Simulation summary

We ran Boltzmann equation in PET-MAD, on a structure that the potential relaxed and DFT didn't on PdGeSe [Pca2_1] (temperature: 300, grain: 50) and found that its mean lattice thermal conductivity in grains of 50 nm at 300 K by the Boltzmann equation in a learned potential is 5.33 W/(m K).
We ran G₀W₀@r²SCAN on the rubidium gold bromide Rb4Au3Br [Im-3m] and found that its computed excess of the least direct gap over the band gap by G0W0, before the exciton is 0.00 eV.
We ran DFT-HSE06 on the gallium aluminum arsenide GaAl3As4 [P3m1] and found that its computed band gap is 1.9 eV. Measurements on Ga0.25Al0.75As (alloy, F-43m) find a band gap of 2.0 eV (300 K, indirect, Schottky barrier photoresponse).
We ran r²SCAN0 on the cesium yttrium hafnium oxide CsYHf2O6 [P-4] and found that its computed least direct gap is 5.73 eV, its density is 6.00 g/cm³ and its energy above competing phases is 77 meV/atom.
We ran Boltzmann equation in PET-MAD, on a structure that the potential relaxed and DFT didn't on Al4ZnAs4Se [R3m] (temperature: 300) and found that its share of the lattice thermal conductivity that is tunnelling between modes at 300 K by the Boltzmann equation in a learned potential is 0.69 %, its share of the heat-carrying phonons' scattering that is by four-phonon collisions at 300 K by the Boltzmann equation in a learned potential is 12.0 %, its free path beyond which half of the heat is carried at 300 K by the Boltzmann equation in a learned potential is 127.5 nm, its lattice thermal conductivity along a at 300 K by the Boltzmann equation in a learned potential is 27.20 W/(m K), its lattice thermal conductivity along b at 300 K by the Boltzmann equation in a learned potential is 27.20 W/(m K) and its lattice thermal conductivity along c at 300 K by the Boltzmann equation in a learned potential is 16.74 W/(m K).
When Al3InZnAs4Se [P1] is calculated with DFT-HSE06, the volume is 24 Å³/atom.
We ran r²SCANh on the thallium lanthanum sulfide TlLaS2 [R-3m] and found that its computed least direct gap is 3.43 eV, its density is 5.75 g/cm³ and its energy above competing phases is -2 meV/atom.
When KAsP2O7 [P-1] is calculated with DFT-HSE06, the computed band gap is 6.5 eV.